Q: What does LMBJ give for As incorporated on the S sublattice in tetragonal magnesium sulfide (MgS) (space group P42/mnm) (substitution level 1/16)?
A: The M_tot per cell is 1 μB and the largest local spin magnetic moment μ_spin is 0.376 μB.

Task: estimate the r²SCAN+rVV10 result for a neutral Li monovacancy in monoclinic LiLa2SbO6 (space group P21/c) (40-atom supercell).
Answer: M_tot per cell 0.974 μB and largest local spin magnetic moment μ_spin 0.078 μB

Q: What does LDA give for Ge incorporated on the Ga sublattice (next to 4 P) in rhombohedral Ga3Al4P6As (space group R3m) (substitution level 1/9) (remark: doubtful)?
A: The M_tot per cell is 0.002 μB and the largest local spin magnetic moment μ_spin is 0.000 μB.

Q: What does r²SCAN+rVV10 give for Fe substituting for W in 2H-WSe2 (space group P63/mmc) (1 in 8)?
A: The M_tot per cell is 2 μB and the largest local spin magnetic moment μ_spin is 2.542 μB.

Q: What does LDA+U give for Bi incorporated on the Sr sublattice (12-fold site) in n = 2 Ruddlesden–Popper Sr3Ti2O7 (substitution level 1/6) (remark: doubtful)?
A: The M_tot per cell is 0.284 μB and the largest local spin magnetic moment μ_spin is 0.069 μB.

Task: estimate the DD-PBE0 result for Sb incorporated on the S sublattice (6-fold site) in tetragonal magnesium zirconium sulfide (Mg6ZrS8) (space group I4/mmm) (substitution level 1/16) (remark: doubtful).
Answer: M_tot per cell 1 μB

Task: estimate the GGA-PBEsol result for neutral interstitial O in cubic La-Fe compound LaFe2 (space group Fd-3m) (24-atom supercell) (remark: doubtful).
Answer: M_tot per cell 24.36 μB

Q: What does DD-r²SCANH give for a neutral Cd vacancy (site 3 of 4) in Cd4ZnSeTe4 (space group Cm) (30-atom cell) (remark: doubtful)?
A: The M_tot per cell is 2 μB and the largest local spin magnetic moment μ_spin is 0.238 μB.

Task: estimate the r²SCAN+D3(BJ)-ATM result for a neutral H interstitial in InAl3PAs3 (space group P3m1) (48-atom cell).
Answer: M_tot per cell 1 μB and largest local spin magnetic moment μ_spin 0.076 μB

Q: What does HSE give for Au incorporated on the Cd sublattice (site 1 of 2) in rhombohedral cadmium mercury selenide (Cd2HgSe3) (space group R3) (substitution level 1/8) (remark: doubtful)?
A: The M_tot per cell is 0.000 μB and the largest local spin magnetic moment μ_spin is 0.000 μB.

Task: estimate the PBEsol0 result for a neutral S monovacancy (site 3 of 4) in trigonal W2S2SeTe (space group P3m1) (36-atom supercell).
Answer: M_tot per cell 0.000 μB and largest local spin magnetic moment μ_spin 0.000 μB

Q: What does r²SCAN give for Te substituting for In (site 1 of 2) in monoclinic InVO4 (space group C2/m) (12.5% Te)?
A: The M_tot per cell is 1 μB and the largest local spin magnetic moment μ_spin is 0.140 μB.

Q: What does GGA-PBEsol give for Ge incorporated on the Ga sublattice (site 1 of 4) in rhombohedral Ga4Al3As6Sb (space group R3m) (substitution level 1/12) (remark: doubtful: it relaxed to a cell whose proportions differ from the given one's by over 8%)?
A: The M_tot per cell is 0.373 μB and the largest local spin magnetic moment μ_spin is 0.051 μB.

Task: estimate the HSE result for a neutral Si monovacancy in tugtupite (Na4BeAlSi4O12Cl) (46-atom supercell).
Answer: M_tot per cell 4 μB and largest local spin magnetic moment μ_spin 0.788 μB

Q: What does B3LYP give for a neutral Ga interstitial in Cr3GaTiSe8 (space group R3m) (26-atom cell)?
A: The M_tot per cell is 18.98 μB and the largest local spin magnetic moment μ_spin is 3.112 μB.

Q: What does r²SCAN+rVV10 give for Nb substituting for Se (site 2 of 2) in ε-InSe (space group P-6m2) (1 in 16) (remark: doubtful: the moment doesn't fit the electron count, so bands are partly filled on this k-mesh)?
A: The M_tot per cell is 0.778 μB and the largest local spin magnetic moment μ_spin is 0.734 μB.

Task: estimate the r²SCAN result for Cr substituting for Fe in FeGe2 (space group I4/mcm) (1 in 8) (remark: doubtful).
Answer: M_tot per cell 13.11 μB

Q: What does DD-RSH-CAM give for In incorporated on the Po sublattice in cubic Rb2PoBr6 (space group Fm-3m) (substitution level 1/4) (remark: doubtful)?
A: The M_tot per cell is 1 μB.

Q: What does GGA-PBEsol give for neutral interstitial Li in trigonal BaMnS2O8 (space group P321) (36-atom supercell)?
A: The M_tot per cell is 14 μB and the largest local spin magnetic moment μ_spin is 4.062 μB.

Q: What does r²SCAN give for vanadium incorporated on the Si sublattice in tetragonal Li2CdSiS4 (space group I-4) (substitution level 1/4)?
A: The M_tot per cell is 1 μB and the largest local spin magnetic moment μ_spin is 0.938 μB.

Q: What does GAM give for a neutral Bi monovacancy in tetragonal Li-Ba-Bi compound LiBaBi (space group P4/nmm) (24-atom supercell) (remark: doubtful: the moment doesn't fit the electron count, so bands are partly filled on this k-mesh)?
A: The M_tot per cell is 0.778 μB and the largest local spin magnetic moment μ_spin is 0.030 μB.

Task: estimate the r²SCAN result for a neutral B monovacancy (site 1 of 3) in monoclinic Ga2Al2B3P7 (space group Cm) (42-atom supercell) (remark: doubtful: the moment doesn't fit the electron count, so bands are partly filled on this k-mesh).
Answer: M_tot per cell 1.373 μB and largest local spin magnetic moment μ_spin 0.210 μB

Task: estimate the PBEsol+D3(BJ) result for As incorporated on the O sublattice (site 2 of 2) in orthorhombic BeH2O2 (space group P212121) (substitution level 1/16).
Answer: M_tot per cell 1 μB

Task: estimate the r²SCAN result for a neutral Ti vacancy (site 2 of 2) in Ti3GeO8 (space group Cmmm) (24-atom cell).
Answer: M_tot per cell 3.996 μB and largest local spin magnetic moment μ_spin 0.816 μB

Q: What does GGA-PBEsol give for Mo incorporated on the Si sublattice in monoclinic Cu2SiS3 (substitution level 1/6)?
A: The M_tot per cell is 2 μB and the largest local spin magnetic moment μ_spin is 1.008 μB.

Q: What does HSE give for P incorporated on the O sublattice in fluorite-type AmO2 (substitution level 1/16)?
A: The M_tot per cell is 39 μB and the largest local spin magnetic moment μ_spin is 4.931 μB.

Task: estimate the AM05 result for Pd incorporated on the Al sublattice in CaTi2O4-type MgAl2O4 (substitution level 1/12).
Answer: M_tot per cell 0.999 μB and largest local spin magnetic moment μ_spin 0.559 μB

Q: What does GGA-PBEsol give for Se substituting for Ag in chalcopyrite AgInS2 (space group I-42d) (1 in 8)?
A: The M_tot per cell is 1 μB and the largest local spin magnetic moment μ_spin is 0.364 μB.

Task: estimate the r²SCAN result for S incorporated on the P sublattice (site 1 of 3) in trigonal Al2B6N5P3 (space group P3m1) (with 16.7% sulfur) (remark: doubtful).
Answer: M_tot per cell 0.187 μB and largest local spin magnetic moment μ_spin 0.020 μB

Q: What does HSE give for Mn incorporated on the Ni sublattice in monoclinic iron nickel selenide (FeNiSe4) (space group C2/m) (substitution level 1/6)?
A: The M_tot per cell is 16.4 μB and the largest local spin magnetic moment μ_spin is 3.708 μB.

Task: estimate the LDA result for Na substituting for Pb in β-PbO (space group Pbcm) (1 in 16) (remark: doubtful: the moment doesn't fit the electron count, so bands are partly filled on this k-mesh).
Answer: M_tot per cell 0.542 μB and largest local spin magnetic moment μ_spin 0.056 μB

Task: estimate the LDA result for Ga incorporated on the Ge sublattice in perovskite ZnGeO3 (space group Pnma) (substitution level 1/8) (remark: doubtful).
Answer: M_tot per cell 0.200 μB and largest local spin magnetic moment μ_spin 0.008 μB